According to r2SCAN+rVV10, the reaction B-O-H* + AlMe3 → B-O-AlMe2* + CH4 (next cycle's ligand exchange; following O-H* + BCl3 → O-BCl2* + HCl and then O-BCl2* + H2O → O-BCl(OH)* + HCl and then O-BCl(OH)* + H2O → O-B(OH)2* + HCl; the grafted B is bonded to one O of the surface) on hydroxylated α-cristobalite SiO2(101) (single silanols, 4.9 OH/nm²) (1.63 nm² supercell) (remark: other bonds change too) has a d_Al–O (newly formed bond, final state) of 1.96 Å.